Formula	Symmetry	Functional	Result
rhombohedral Ga₃AlBAs₅	R3m, #160	PBEsol	formation energy from the elements -0.15 eV per atom
RbAuS2	Pmmm	r2SCAN	calculated band-gap energy 0.64 eV